{"formula": "HfCo2B2", "sg": "I4/mmm", "xc": "r2SCAN", "formation energy per atom [eV atom⁻¹]": -0.6}
{"formula": "FrCrVF6", "sg": "No. 74", "xc": "r2SCAN+U", "net magnetic moment μ [μ_B/atom]": 0.7}
{"formula": "SrMgPt", "sg": "Pnma", "xc": "r2SCAN", "shortest Mg–Pt bond length [angstrom]": 2.74, "shortest Sr–Pt bond length [angstrom]": 3.18}
{"formula": "CaCe2S2F4", "sg": "No. 139", "xc": "r2SCAN", "effective valence band density of states (300 K) [cm⁻³]": 1.3e+20, "energy offset ΔE to the next same-spin valence band [eV]": 0.01, "energy distance to the opposite-spin VBM [eV]": 1.70}
{"formula": "SrAg2As2", "sg": "P4/nmm", "xc": "r2SCAN", "L* (CIELAB colour)": 64, "CIELAB a*": -3, "CIELAB yellow-blue coordinate b*": -4, "CIE 1976 a,b chroma": 5}
{"formula": "CsNBr", "sg": "No. 164", "xc": "r2SCAN+rVV10", "number of electrons in occupied 5p states per Cs atom": 6.0, "occupied Cs 5p band center relative to the valence band maximum [eV]": -6.42, "number of electrons in occupied 2p states per N atom": 3.0, "occupied N 2p band center relative to the valence band maximum [eV]": -5.88, "number of electrons in occupied 4p states per Br atom": 5.8, "occupied Br 4p band center relative to the valence band maximum [eV]": -0.25}
{"formula": "double perovskite Ca2NiWO6", "xc": "HSE06", "calculated band gap [eV]": 4.3}
{"formula": "Na2CdSnO4", "sg": "No. 10", "xc": "r2SCAN", "atomic volume [A^3/atom]": 12}
{"formula": "Cu2ZrSe2S", "sg": "No. 12", "xc": "r2SCAN", "elastic stiffness constant C46 [GPa]": 2.2}
{"formula": "Ba2TiVO6", "sg": "No. 139", "xc": "r2SCAN+U shifted to the HSE06 gap", "calculated energy difference ΔE (absorption onset minus band gap) [eV]": 1.17, "photon energy hν at the 10 per micron onset of direct absorption [eV]": 3.83, "direct absorption coefficient at 589 nm [per μm]": 0.00, "limiting efficiency of a 0.5-micrometre-thick solar cell based on the direct absorption spectrum [%]": 2.5}
{"formula": "Mn3RhS6", "sg": "R-3", "xc": "r2SCAN", "formation energy per atom [eV atom⁻¹]": -0.8}
{"formula": "Au6Zn5Al", "sg": "No. 12", "xc": "r2SCAN", "Au 5d PDOS at E_F (states/eV/Au atom)": 0.053, "Zn 3d PDOS at E_F (states/eV/Zn atom)": 0.004, "Al 3p PDOS at E_F (states/eV/Al atom)": 0.28}
{"formula": "Sr3ZnGe2O8", "sg": "No. 164", "xc": "r2SCAN", "m_e* (∥ ab) [mₑ]": 0.36, "electron effective mass along the c axis [mₑ]": 0.39}
{"formula": "La2MgWO6", "sg": "P-1", "xc": "r2SCAN+U", "average Bader volume of La [Å^3]": 17.9, "average Bader volume of Mg [Å^3]": 4.4, "average Bader volume of W [Å^3]": 10.7, "average Bader volume of O [Å^3]": 12.7}
{"formula": "Sr2Cu3O5", "sg": "No. 71", "xc": "r2SCAN", "m_h* along b [mₑ]": 0.95, "hole mass parallel to the c-axis [mₑ]": 1.3, "hole mass along the a-axis [mₑ]": 25}
{"formula": "KCuPd2F8", "sg": "No. 2", "xc": "r2SCAN", "E above hull [meV atom⁻¹]": 89, "E_coh [eV atom⁻¹]": 3.44, "mass density [g/cc]": 4.45}